At the rev-vdW-DF2 level, the reaction Ru(C6H6)(chd)* → Ru(C6H6)* + chd* on Ru(10-15) precovered with 11.8 H per nm² (1.69 nm² cell, chd: 1,3-cyclohexadiene) (remark: this method missed its lab check on clean surfaces' barriers; an adsorbate's ring lies on the surface, and has nearly left its metal; DFT didn't follow the whole path) shows a forward barrier E<sub>a</sub>,fwd, referenced to the adsorbed reactant of 0.43 eV. According to RPBE//rev-vdW-DF2, the reaction Ni(iPr-dad)2* → Ni(CH3CH(CH3)NCHCHNC(CH3)CH3)(iPr-dad)* + H* on Ni/Si-terminated NiSi(010) (axes b < a < c) (iPr-dad: 1,4-diisopropyl-1,4-diazabutadiene) (remark: may include a sideways shift of the top layer, which this method favours) has a forward barrier E<sub>a</sub>,fwd, referenced to the adsorbed reactant of 1.51 eV and a transition-state level on the energy profile, with the gas-phase reactant as zero of 0.55 eV. According to optB88-vdW//rev-vdW-DF2, the reaction SiH<sub>2</sub>I<sub>2</sub>* → SiH<sub>2</sub>I* + I* on Si-terminated NbSi<sub>2</sub>(10-12) precovered with 7.8 CH<sub>3</sub>O per nm² (simulation cell of 1.53 nm² in the surface plane) (remark: the same calculation in rev-vdW-DF2 missed its lab check on clean surfaces' barriers; the surface itself rearranges; it may split as it lands; the saddle has no imaginary mode on a rigid slab; the layer rearranges into a higher form than its reference, and a lower one may exist) has a forward barrier E<sub>a</sub>,fwd, referenced to the adsorbed reactant of 2.91 eV. At the r2SCAN+rVV10//rev-vdW-DF2 level, the reaction Mo((CH3)3CN)2(N(CH3)2)2* → Mo((CH3)3CN)2(CH3NCH2)(N(CH3)2)* + H* on Si-terminated Mo3Si(110) (remark: the same calculation in rev-vdW-DF2 missed its lab check) shows a forward barrier E<sub>a</sub>,fwd, referenced to the adsorbed reactant of 1.04 eV. According to r2SCAN+rVV10//rev-vdW-DF2, the formation of CH* and OH* from CHOH* on iridium (111) precovered with CH<sub>3</sub>C at an areal density of 5.8 × 10¹⁴ cm⁻² (simulation cell of 1.03 nm² in the surface plane) (remark: the same calculation in rev-vdW-DF2 missed its lab check on clean surfaces' barriers) has a forward barrier E<sub>a</sub>,fwd, referenced to the adsorbed reactant of 0.57 eV, an E<sub>a</sub> of the reverse step, with the products adsorbed apart as the reference of 0.91 eV and a ΔΔE_TS (covered − clean, each vs. gas phase) of 0.31 eV. At the RPBE//rev-vdW-DF2 level, dissociation of adsorbed AlH<sub>2</sub>I into AlHI* and H* on Al-terminated NiAl(100) shows a forward barrier E<sub>a</sub>,fwd, referenced to the adsorbed reactant of 0.33 eV and a transition-state level on the energy profile, with the gas-phase reactant as zero of -1.77 eV. At the optB88-vdW//rev-vdW-DF2 level, the reaction CH2NH2* → CHNH2* + H* on Al/Cu-terminated θ-CuAl2(101) (remark: the same calculation in rev-vdW-DF2 missed its lab check) shows a forward barrier E<sub>a</sub>,fwd, referenced to the adsorbed reactant of 1.39 eV. At the rev-vdW-DF2 level, the HF* → F* + H* elementary step on the (112) facet of tetragonal MoSi<sub>2</sub> (Si termination, 16.9 F/nm² precoverage) (simulation cell of 1.24 nm² in the surface plane) (remark: this method missed its lab check on clean surfaces' barriers; the surface itself rearranges; the layer has a lower arrangement that the search missed; the barrier may be too high, as the path starts above the reactants' lowest state; the layer rearranges into a higher form than its reference, and a lower one may exist; may include a further rebuilding of the surface) shows a forward barrier E<sub>a</sub>,fwd, referenced to the adsorbed reactant of 1.13 eV. At the RPBE//rev-vdW-DF2 level, the surface reaction cyclo[CCHCH<sub>2</sub>CHCHCHCHCH](ads) → cyclo[CCCH<sub>2</sub>CHCHCHCHCH](ads) + H(ads) on Rh(100) shows a forward barrier E<sub>a</sub>,fwd, referenced to the adsorbed reactant of 0.57 eV. According to r2SCAN+rVV10//rev-vdW-DF2, the reaction Ti(N(CH3)2)2Cl2* → Ti(N(CH3)2)2Cl* + Cl* on Al-terminated γ-TiAl(110) precovered with 17.5 Al per nm² (simulation cell of 1.37 nm² in the surface plane) (remark: the same calculation in rev-vdW-DF2 missed its lab check on clean surfaces' barriers; the energy of spin polarization is rev-vdW-DF2's; the slab's lower magnetic state isn't used) has a forward barrier E<sub>a</sub>,fwd, referenced to the adsorbed reactant of 0.34 eV, a transition-state level on the energy profile, with the gas-phase reactant as zero of -1.53 eV and a ΔΔE_TS (covered − clean, each vs. gas phase) of 0.34 eV. According to optB88-vdW//rev-vdW-DF2, the reaction Ti(C6H6)2(NH3)* → Ti(C6H6)2* + NH3* on N/Ti-terminated TiN(100) (remark: the same calculation in rev-vdW-DF2 missed its lab check) has a forward barrier E<sub>a</sub>,fwd, referenced to the adsorbed reactant of 0.17 eV. At the RPBE//rev-vdW-DF2 level, the reaction SiH3CH3* → CH3* + SiH3* on Si-terminated IrSi(011) (axes b < a < c) precovered with 7.6 Si per nm² (1.57 nm² cell) (remark: the surface itself rearranges; the reactant is unbound in this method, so this means little) shows a forward barrier E<sub>a</sub>,fwd, referenced to the adsorbed reactant of 1.64 eV. According to rev-vdW-DF2, the reaction MoCp2Cl2* → Mo(cyclo[CCHCHCHCH])CpCl2* + H* on Mo(110) precovered with 24.0 B per nm² (simulation cell of 1.75 nm² in the surface plane) (remark: this method missed its lab check on clean surfaces' barriers; the barrier may be too high, as the path starts above the reactants' lowest state; the search may have missed a lower arrangement of the layer; further bonds break past the saddle) has a forward barrier E<sub>a</sub>,fwd, referenced to the adsorbed reactant of 1.48 eV and a transition-state level on the energy profile, with the gas-phase reactant as zero of -0.53 eV. According to RPBE//rev-vdW-DF2, the reaction Si3H8* → SiH3SiHSiH3* + H* on Si-terminated C54-TiSi2(111) precovered with 15.4 F per nm² (1.36 nm² cell) (remark: the surface itself rearranges; the layer rearranges into a lower form than its reference; an adsorbed state may be short-lived; it may split as it lands; the layer has a lower arrangement that the search missed; counts from the reactant's rearranged layer; the top may be too high, as its layer is in a higher form than the reactant's; may include a further rebuilding of the surface; the reactant is unbound in this method, so this means little) has a forward barrier E<sub>a</sub>,fwd, referenced to the adsorbed reactant of 2.90 eV. At the RPBE//rev-vdW-DF2 level, the reaction Al(N(CH3)2)3* → Al(N(CH3)2)2* + N(CH3)2* on Al-terminated RuAl(100) precovered with 1.9 Me-amd per nm² (1.61 nm² cell, Me-amd: N,N'-dimethylacetamidinate) (remark: the reactant is unbound in this method, so this means little) shows a forward barrier E<sub>a</sub>,fwd, referenced to the adsorbed reactant of 0.75 eV. At the RPBE//rev-vdW-DF2 level, the reaction MoH2Cp2* → MoHCp2* + H* on Mo/N-terminated β-Mo2N(001) (remark: an adsorbate's ring lies on the surface, and has nearly left its metal; it probably has a faster way to split) shows a forward barrier E<sub>a</sub>,fwd, referenced to the adsorbed reactant of 0.52 eV. According to rev-vdW-DF2, the reaction SiH<sub>3</sub>N(CH<sub>3</sub>)<sub>2</sub>* → SiH<sub>2</sub>N(CH<sub>3</sub>)<sub>2</sub>* + H* on Si-terminated CoSi<sub>2</sub>(111) precovered with 3.6 N(CH<sub>3</sub>)<sub>2</sub> per nm² (simulation cell of 1.12 nm² in the surface plane) (remark: this method missed its lab check on clean surfaces' barriers) has a forward barrier E<sub>a</sub>,fwd, referenced to the adsorbed reactant of 0.71 eV and a transition-state level on the energy profile, with the gas-phase reactant as zero of 0.27 eV. At the rev-vdW-DF2 level, CHC* dissociation to C2* + H* on the Ti<sub>5</sub>Si<sub>3</sub>(0001) surface exposing both Si and Ti (remark: this method missed its lab check; the program warned about an electronic state) shows a forward barrier E<sub>a</sub>,fwd, referenced to the adsorbed reactant of 1.30 eV. At the r2SCAN+rVV10//rev-vdW-DF2 level, the reaction AlH3(N(CH3)3)* → AlH2(N(CH3)3)* + H* on Al-terminated Al3Ti(110) precovered with 15.0 F per nm² (1.4 nm² cell) (remark: the same calculation in rev-vdW-DF2 missed its lab check on clean surfaces' barriers; the surface itself rearranges; the layer rearranges into a lower form than its reference; an adsorbed state may be short-lived; it may split as it lands; the layer has a lower arrangement that the search missed; the barrier may be far too high, as the path may not begin at the reactant's lowest pose; counts from the reactant's rearranged layer; the top may be too high, as its layer is in a higher form than the reactant's; may include a further rebuilding of the surface) shows a forward barrier E<sub>a</sub>,fwd, referenced to the adsorbed reactant of 1.00 eV. According to optB88-vdW//rev-vdW-DF2, the reaction NH* → H* + N* on Al/Co-terminated CoAl(110) precovered with 6.6 AlCl per nm² (simulation cell of 0.91 nm² in the surface plane) (remark: the same calculation in rev-vdW-DF2 missed its lab check on clean surfaces' barriers; the barrier may be too high, as the path starts above the reactants' lowest state; the layer rearranges into a higher form than its reference, and a lower one may exist) has a forward barrier E<sub>a</sub>,fwd, referenced to the adsorbed reactant of 1.82 eV, an E<sub>a</sub> of the reverse step, with the products adsorbed apart as the reference of 1.66 eV and a ΔΔE_TS (covered − clean, each vs. gas phase) of 0.70 eV. According to r2SCAN+rVV10//rev-vdW-DF2, AlH(CH<sub>3</sub>)<sub>2</sub>(ads) → AlH(CH<sub>3</sub>)(ads) + CH<sub>3</sub>(ads) on Al<sub>3</sub>Ta(110) (Al termination, Ta precoverage 17.9 nm⁻²) (simulation cell of 1.4 nm² in the surface plane) (remark: the same calculation in rev-vdW-DF2 missed its lab check on clean surfaces' barriers; it may split as it lands; the barrier may be too high, as the path starts above the reactants' lowest state; further bonds break past the saddle) has a forward barrier E<sub>a</sub>,fwd, referenced to the adsorbed reactant of 0.31 eV. At the optB88-vdW//rev-vdW-DF2 level, the reaction Ni(EtCp)* → Ni(cyclo[C(CHCH3)CHCHCHCH])* + H* on Al-terminated Ni2Al3(10-11) (remark: the same calculation in rev-vdW-DF2 missed its lab check) shows a forward barrier E<sub>a</sub>,fwd, referenced to the adsorbed reactant of 1.06 eV. At the rev-vdW-DF2 level, the reaction Hf(NH2)F* → Hf(NH)F* + H* on Hf/N-terminated HfN(100) (remark: this method missed its lab check; the barrier may be too low, as DFT didn't follow the whole path) shows a forward barrier E<sub>a</sub>,fwd, referenced to the adsorbed reactant of 0.85 eV. According to optB88-vdW//rev-vdW-DF2, the reaction SiH<sub>3</sub>N(CH<sub>3</sub>)<sub>2</sub>* → SiH<sub>2</sub>N(CH<sub>3</sub>)<sub>2</sub>* + H* on Si-terminated NiSi<sub>2</sub>(111) precovered with 1.7 PF<sub>3</sub> per nm² (simulation cell of 1.15 nm² in the surface plane) (remark: the same calculation in rev-vdW-DF2 missed its lab check on clean surfaces' barriers; an adsorbed state may be short-lived; the barrier may be too high, as the path starts above the reactants' lowest state; the saddle has no imaginary mode on a rigid slab) has a forward barrier E<sub>a</sub>,fwd, referenced to the adsorbed reactant of 0.66 eV. At the rev-vdW-DF2 level, Cl elimination from adsorbed Si<sub>2</sub>Cl<sub>6</sub> to adsorbed SiCl<sub>2</sub>SiCl<sub>3</sub> on Si-terminated PtSi(011) (lattice axes b < a < c) carrying 17.7 Pt/nm² (simulation cell of 1.58 nm² in the surface plane) (remark: this method missed its lab check on clean surfaces' barriers) shows a forward barrier E<sub>a</sub>,fwd, referenced to the adsorbed reactant of 0.15 eV and a transition-state level on the energy profile, with the gas-phase reactant as zero of -0.62 eV. At the RPBE//rev-vdW-DF2 level, the reaction Hf(CH3O)(MeCp)2(CH3)* → Hf(CH3O)(MeCp)(CH3)* + (MeCp)* on Si-terminated HfSi(210) (axes b < c < a) (remark: DFT didn't follow the whole path; the reactant is unbound in this method, so this means little) shows a forward barrier E<sub>a</sub>,fwd, referenced to the adsorbed reactant of 1.01 eV. According to r2SCAN+rVV10//rev-vdW-DF2, the surface reaction CHCNH<sub>2</sub>* → CHCNH* + H* over η2-CuAl(001) (Al/Cu termination, b < c < a setting) (remark: the same calculation in rev-vdW-DF2 missed its lab check) has a forward barrier E<sub>a</sub>,fwd, referenced to the adsorbed reactant of 1.43 eV and a transition-state level on the energy profile, with the gas-phase reactant as zero of -1.23 eV. At the optB88-vdW//rev-vdW-DF2 level, the reaction CH3OH* → CH3* + OH* on Si-terminated ZrSi2(021) (axes c < a < b) (remark: the same calculation in rev-vdW-DF2 missed its lab check; a lower path, on which other bonds change too, may exist) shows a forward barrier E<sub>a</sub>,fwd, referenced to the adsorbed reactant of 1.33 eV and a transition-state level on the energy profile, with the gas-phase reactant as zero of 0.56 eV. At the r2SCAN+rVV10//rev-vdW-DF2 level, the dissociation of SiHCl<sub>3</sub>* into SiHCl<sub>2</sub>* and Cl* on the Si-terminated (112) surface of tetragonal WSi<sub>2</sub> precovered with 8.0 Cl atoms/nm² (simulation cell of 1.24 nm² in the surface plane) (remark: the same calculation in rev-vdW-DF2 missed its lab check on clean surfaces' barriers; the surface itself rearranges; the layer rearranges into a lower form than its reference; the layer has a lower arrangement that the search missed; counts from the reactant's rearranged layer; the top may be too high, as its layer is in a higher form than the reactant's; may include a further rebuilding of the surface) shows a forward barrier E<sub>a</sub>,fwd, referenced to the adsorbed reactant of 3.99 eV. At the optB88-vdW//rev-vdW-DF2 level, the reaction Al(C2H5)3F* → Al(C2H5)2F* + C2H5* on Al-terminated D023-ZrAl3(110) (remark: the same calculation in rev-vdW-DF2 missed its lab check) shows a forward barrier E<sub>a</sub>,fwd, referenced to the adsorbed reactant of 0.54 eV. At the RPBE//rev-vdW-DF2 level, ring cleavage of surface-bound cyclo[CCHCHCHCH] to give the open-chain species CHCHCHCHC* on Pt(111) shows a forward barrier E<sub>a</sub>,fwd, referenced to the adsorbed reactant of 1.21 eV.